Formula & Space group & Method & Result \\
\hline
FeGaRuTa & F$\bar{4}$3m & DFT-r2SCAN & electrons per atom (filled shells, Ta 5d) 3.8; band centre from the valence band top (filled shells, Ta 5d) -3.53 eV; electrons per atom (filled shells, Fe 3d) 7.0; band centre from the valence band top (filled shells, Fe 3d) -1.93 eV; electrons per atom (filled shells, Ru 4d) 7.4; band centre from the valence band top (filled shells, Ru 4d) -3.31 eV \\
AuPd$_6$Sn & P4/mmm & DFT-r2SCAN & electrons per atom (filled shells, Sn 5p) 2.4; band centre from the Fermi level (filled shells, Sn 5p) -4.24 eV \\